When rock-salt PbTe (space group Fm-3m) (+3.6% shear strain between [110] and [001]) is calculated with PET-OMat-S (machine-learned potential), the ΔE vs. the undeformed cell is 1.379 meV per atom and the stress in shear is 0.344 GPa.
We ran PET-OMAD-S+D3(BJ) (machine-learned potential) on In₈AlGaP₆Sb₄ (space group C2) (shear strain of +3% between the [100] and [010] directions) and found that its ΔE vs. the undeformed cell is 2.517 meV per atom and its stress in shear is 0.997 GPa.
We ran r2SCAN on KLaZrSnO₆ (space group I-4) ((110)-plane biaxial strain: +2%) (remark: doubtful) and found that its ΔE vs. the undeformed cell is 10.91 meV per atom.
We ran MACE-MPA-0 (machine-learned potential) on tantalum monophosphide (space group I4₁md) (ε_biax = +3% in the (100) plane, all other strains zero) and found that its ΔE vs. the undeformed cell is 36.08 meV per atom and its ⟨σ_∥⟩ (tension positive) is 11.37 GPa.
When SrCu₂O₂ (space group I4₁/amd) ((110)-plane biaxial strain: +1.5%) is calculated with PBEsol, the ΔE vs. the undeformed cell is 2.699 meV per atom.
When GeBi₆Te₁₀ (space group R-3m) ((0001)-plane biaxial strain: -1.2%) is calculated with PET-MAD-S 1.6+D3(BJ) (machine-learned potential), the ΔE vs. the undeformed cell is 1.764 meV per atom and the ⟨σ_∥⟩ (tension positive) is -0.707 GPa.
We ran PET-OMAD-S+D3(BJ) (machine-learned potential) on In₅GaSe₆ (space group Cm) (ε_biax = +2% in the (001) plane, all other strains zero) and found that its ΔE vs. the undeformed cell is 6.192 meV per atom and its ⟨σ_∥⟩ (tension positive) is 1.794 GPa.
We ran MEAM (force field) on Fe5CoNi (space group Cm) (-4.5% biaxial strain in the (100) plane, other dimensions held) and found that its ΔE vs. the undeformed cell is 71.29 meV per atom and its ⟨σ_∥⟩ (tension positive) is -24.57 GPa.
When TaPd (space group P4/nmm) ((001)-plane biaxial strain: -1.5%) is calculated with EAM (force field) (remark: doubtful: it relaxed to a cell whose proportions differ from the given one's by over 8%), the ΔE vs. the undeformed cell is 1.992 meV per atom and the ⟨σ_∥⟩ (tension positive) is -1.203 GPa.
We ran r2SCAN on LaTaN₂O (space group Fmmm) ((100)-plane biaxial strain: +1%) and found that its ΔE vs. the undeformed cell is 3.931 meV per atom and its ⟨σ_∥⟩ (tension positive) is 4.983 GPa.
We ran HSE06 on Ba₆MoWO₁₂ (space group R-3) (ε_biax = +2% in the (10-10) plane, all other strains zero) (remark: doubtful: two programs disagree under PBEsol) and found that its ΔE vs. the undeformed cell is 8.312 meV per atom.
When double perovskite barium yttrium niobate ((001)-plane biaxial strain: +1.6%) is calculated with PBEsol, the ΔE vs. the undeformed cell is 7.143 meV per atom and the ⟨σ_∥⟩ (tension positive) is 4.920 GPa.
We ran r2SCAN on Sr₂CaBi₂ (space group Cmc2₁) (ε_biax = +3% in the (001) plane, all other strains zero) (remark: doubtful: it relaxed to a cell whose proportions differ from the given one's by over 8%) and found that its ΔE vs. the undeformed cell is 15.12 meV per atom and its ⟨σ_∥⟩ (tension positive) is 1.964 GPa.
When Ag₂GeTe₃ (space group Cmc2₁) ((100)-plane biaxial strain: -1.5%) is calculated with CHGNet 0.3.0 (machine-learned potential) (remark: doubtful: it relaxed to a cell whose proportions differ from the given one's by over 8%), the ΔE vs. the undeformed cell is 0.638 meV per atom and the ⟨σ_∥⟩ (tension positive) is -0.190 GPa.
When HfTiPd2Ni2Al2 (space group Pmn21) (+2% biaxial strain in the (001) plane, other dimensions held) is calculated with PET-MAD-S 1.6 (machine-learned potential), the ΔE vs. the undeformed cell is 10.33 meV per atom and the ⟨σ_∥⟩ (tension positive) is 5.672 GPa.
When W₂MoGe₂Si₄ (space group Fmm2) (shear strain of +4.5% between the [001] and [100] directions) is calculated with PET-OMat-S (machine-learned potential), the ΔE vs. the undeformed cell is 9.049 meV per atom and the stress in shear is 4.504 GPa.